formula	symmetry	system	observed	theory	result
ordered MoPtSe2.5Te1.5	P3m1	-	-	rVV10	volume 23.9 Å³ per atom
Hf2 O8 Si1 Ti1	Cmm2	-	-	PBEsol	hole mass (harmonic mean over directions) 2.265 m_e
anticotunnite Li2O	-	-3% biaxial strain in the (100) plane	unstrained Li2O (antifluorite (C1), Fm-3m): refractive index 1.644 (at 589 nm)	HSE06+BSE	binding energy of the lowest direct exciton 1.139 eV; energy of the lowest bright exciton 7.006 eV; refractive index at 589 nm with excitons 1.853
SrCd6ZnAg3	Amm2	-	-	r²SCAN	volume 22.0 Å³ per atom